Calculated properties

According to r2SCAN+SOC + Boltzmann transport with a constant mean free path, ZrMoGe (Pnma) (r2SCAN structure, axes b < a < c) (remark: the same calculation in r2SCAN missed its lab check) has an apparent carrier density 1/(e·abs(⟨RH⟩)) at 295 K of 7.65 ×10²² cm⁻³ and a ratio of Hall mobility to mean free path (in nm) at 295 K of 0.351 cm²/(V s).
According to PBEsol + Boltzmann transport with a constant mean free path, SnNbS2 (P6_3/mmc, hexagonal) (r²SCAN geometry) (remark: the same calculation in r2SCAN missed its lab check; the mean Hall coefficient's sign depends on the scattering that is assumed; so anisotropic that a polycrystal's value can lie far from the mean) has an apparent carrier density 1/(e·abs(⟨RH⟩)) at 295 K of 6.99 ×10²² cm⁻³ and a ratio of Hall mobility to mean free path (in nm) at 295 K of 0.351 cm²/(V s).
According to LAK + Boltzmann transport with a constant mean free path, LuNi4B (P6/mmm) (r2SCAN structure) (remark: the same calculation in r2SCAN missed its lab check; so anisotropic that a polycrystal's value can lie far from the mean) has an apparent carrier density 1/(e·abs(⟨RH⟩)) at 295 K of 19.9 ×10²² cm⁻³ and a ratio of Hall mobility to mean free path (in nm) at 295 K of 0.210 cm²/(V s).
At the r2SCAN+SOC + Boltzmann transport with a constant mean free path level, RhSi (P2_1/c, monoclinic) (structure optimized with r2SCAN, axes chosen so that c > b > a) (remark: the same calculation in r2SCAN missed its lab check) shows an apparent carrier density 1/(e·abs(⟨RH⟩)) at 295 K of 0.693 ×10²² cm⁻³ and a ratio of Hall mobility to mean free path (in nm) at 295 K of 0.914 cm²/(V s).
At the LAK + Boltzmann transport with a constant mean free path level, SrSnP (P4/nmm, tetragonal) (r²SCAN geometry) (remark: the same calculation in r2SCAN missed its lab check; without dispersion, so weakly bound layers or chains may lie too far apart; so anisotropic that a polycrystal's value can lie far from the mean) shows an apparent carrier density 1/(e·abs(⟨RH⟩)) at 295 K of 8.90 ×10²² cm⁻³ and a ratio of Hall mobility to mean free path (in nm) at 295 K of 0.262 cm²/(V s).
At the LAK + Boltzmann transport with a constant mean free path level, LaIr4B4 (P42/n) (r2SCAN structure) (remark: the same calculation in r2SCAN missed its lab check; so anisotropic that a polycrystal's value can lie far from the mean) shows an apparent carrier density 1/(e·abs(⟨RH⟩)) at 295 K of 0.754 ×10²² cm⁻³ and a ratio of Hall mobility to mean free path (in nm) at 295 K of 2.79 cm²/(V s).
At the HSE06 + Boltzmann transport with a constant mean free path level, Zr3AlN (Cmcm, orthorhombic) (at the r2SCAN equilibrium geometry, lattice constants ordered a < c < b) (remark: the same calculation in r2SCAN missed its lab check; so anisotropic that a polycrystal's value can lie far from the mean) shows an apparent carrier density 1/(e·abs(⟨RH⟩)) at 295 K of 1.20 ×10²² cm⁻³ and a ratio of Hall mobility to mean free path (in nm) at 295 K of 3.21 cm²/(V s).
According to LAK + Boltzmann transport with a constant mean free path, Heusler LiAg2In (r²SCAN geometry) (remark: the same calculation in r2SCAN missed its lab check) has an apparent carrier density 1/(e·abs(⟨RH⟩)) at 295 K of 9.46 ×10²² cm⁻³ and a ratio of Hall mobility to mean free path (in nm) at 295 K of 0.697 cm²/(V s).
At the PBEsol + Boltzmann transport with a constant mean free path level, In5Bi3 (I4/mcm, tetragonal) (r²SCAN geometry) (remark: the same calculation in r2SCAN missed its lab check; without dispersion, so weakly bound layers or chains may lie too far apart; may not be converged) shows an apparent carrier density 1/(e·abs(⟨RH⟩)) at 295 K of 2.87 ×10²² cm⁻³ and a ratio of Hall mobility to mean free path (in nm) at 295 K of 1.22 cm²/(V s).
At the PBEsol + Boltzmann transport with a constant mean free path level, BaSb2 (P2_1/m, monoclinic) (crystal structure from r2SCAN, cell edges b, a, c in order of increasing length) (remark: the same calculation in r2SCAN missed its lab check; without dispersion, so weakly bound layers or chains may lie too far apart) shows an apparent carrier density 1/(e·abs(⟨RH⟩)) at 295 K of 0.165 ×10²² cm⁻³ and a ratio of Hall mobility to mean free path (in nm) at 295 K of 2.80 cm²/(V s).
At the PBEsol + Boltzmann transport with a constant mean free path level, Hg (R-3m) (r2SCAN structure) (remark: the same calculation in r2SCAN missed its lab check; the lattice has imaginary phonons at 295 K in one or more functionals) shows an apparent carrier density 1/(e·abs(⟨RH⟩)) at 295 K of 7.06 ×10²² cm⁻³ and a ratio of Hall mobility to mean free path (in nm) at 295 K of 0.730 cm²/(V s).
At the PBEsol + Boltzmann transport with a constant mean free path level, Mg3FeAl9Si5 (P-62m) (r2SCAN structure) (remark: the same calculation in r2SCAN missed its lab check) shows an apparent carrier density 1/(e·abs(⟨RH⟩)) at 295 K of 1.20 ×10²² cm⁻³ and a ratio of Hall mobility to mean free path (in nm) at 295 K of 1.90 cm²/(V s).
According to LAK + Boltzmann transport with a constant mean free path, T2-Mo5SiB2 (r²SCAN geometry) (remark: the same calculation in r2SCAN missed its lab check) has an apparent carrier density 1/(e·abs(⟨RH⟩)) at 295 K of 18.3 ×10²² cm⁻³ and a ratio of Hall mobility to mean free path (in nm) at 295 K of 0.334 cm²/(V s).
According to r2SCAN+SOC + Boltzmann transport with a constant mean free path, K2Au3 (Immm, orthorhombic) (structure optimized with r2SCAN, axes chosen so that c > b > a) (remark: the same calculation in r2SCAN missed its lab check; so anisotropic that a polycrystal's value can lie far from the mean) has an apparent carrier density 1/(e·abs(⟨RH⟩)) at 295 K of 1.84 ×10²² cm⁻³ and a ratio of Hall mobility to mean free path (in nm) at 295 K of 1.23 cm²/(V s).
According to PBEsol + Boltzmann transport with a constant mean free path, B1 ScS (r²SCAN geometry) (remark: the same calculation in r2SCAN missed its lab check) has an apparent carrier density 1/(e·abs(⟨RH⟩)) at 295 K of 3.54 ×10²² cm⁻³ and a ratio of Hall mobility to mean free path (in nm) at 295 K of 2.04 cm²/(V s).
According to HSE06 + Boltzmann transport with a constant mean free path, SnNb3S6 (P6_3/mcm, hexagonal) (r²SCAN geometry) (remark: the same calculation in r2SCAN missed its lab check; so anisotropic that a polycrystal's value can lie far from the mean; numerically unsure, as it hardly conducts in one direction) has an apparent carrier density 1/(e·abs(⟨RH⟩)) at 295 K of 0.508 ×10²² cm⁻³.
At the HSE06 + Boltzmann transport with a constant mean free path level, Y6Pt13Ga4 (Im-3m, cubic) (r²SCAN geometry) (remark: the same calculation in r2SCAN missed its lab check; the mean Hall coefficient's sign depends on the scattering that is assumed) shows an apparent carrier density 1/(e·abs(⟨RH⟩)) at 295 K of 3.16 ×10²² cm⁻³ and a ratio of Hall mobility to mean free path (in nm) at 295 K of 0.627 cm²/(V s).
At the PBEsol + Boltzmann transport with a constant mean free path level, LiNi2Sn (Fm-3m, cubic) (r²SCAN geometry) (remark: the same calculation in r2SCAN missed its lab check; the lattice has imaginary phonons at 295 K in one or more functionals) shows an apparent carrier density 1/(e·abs(⟨RH⟩)) at 295 K of 66.9 ×10²² cm⁻³ and a ratio of Hall mobility to mean free path (in nm) at 295 K of 0.128 cm²/(V s).
At the HSE06 + Boltzmann transport with a constant mean free path level, La3Pd4Zn4 (Immm) (r2SCAN structure, axes a < b < c) (remark: the same calculation in r2SCAN missed its lab check) shows an apparent carrier density 1/(e·abs(⟨RH⟩)) at 295 K of 4.44 ×10²² cm⁻³ and a ratio of Hall mobility to mean free path (in nm) at 295 K of 0.781 cm²/(V s).
At the LAK + Boltzmann transport with a constant mean free path level, SrOs2P2 (I4/mmm) (r2SCAN structure) (remark: the same calculation in r2SCAN missed its lab check) shows an apparent carrier density 1/(e·abs(⟨RH⟩)) at 295 K of 3.31 ×10²² cm⁻³ and a ratio of Hall mobility to mean free path (in nm) at 295 K of 0.939 cm²/(V s).
At the r2SCAN + Boltzmann transport with a constant mean free path level, BaCu8As4 (I4/m, tetragonal) (r²SCAN geometry) (remark: this method missed its lab check; so anisotropic that a polycrystal's value can lie far from the mean) shows an apparent carrier density 1/(e·abs(⟨RH⟩)) at 295 K of 1.62 ×10²² cm⁻³ and a ratio of Hall mobility to mean free path (in nm) at 295 K of 1.70 cm²/(V s).
According to r2SCAN+SOC + Boltzmann transport with a constant mean free path, Lu2Ni3Si5 (Ibam, orthorhombic) (structure optimized with r2SCAN, axes chosen so that b > a > c) (remark: the same calculation in r2SCAN missed its lab check) has an apparent carrier density 1/(e·abs(⟨RH⟩)) at 295 K of 0.758 ×10²² cm⁻³ and a ratio of Hall mobility to mean free path (in nm) at 295 K of 3.54 cm²/(V s).
According to r2SCAN+SOC + Boltzmann transport with a constant mean free path, Na2Tl (C2221) (r2SCAN structure, axes a < c < b) (remark: the same calculation in r2SCAN missed its lab check; its Fermi surface is small, so slight doping could change this greatly) has an apparent carrier density 1/(e·abs(⟨RH⟩)) at 295 K of 0.0971 ×10²² cm⁻³ and a ratio of Hall mobility to mean free path (in nm) at 295 K of 4.26 cm²/(V s).
At the PBEsol + Boltzmann transport with a constant mean free path level, C14 MgZn2 (r²SCAN geometry) (remark: the same calculation in r2SCAN missed its lab check) shows an apparent carrier density 1/(e·abs(⟨RH⟩)) at 295 K of 2.55 ×10²² cm⁻³ and a ratio of Hall mobility to mean free path (in nm) at 295 K of 1.70 cm²/(V s).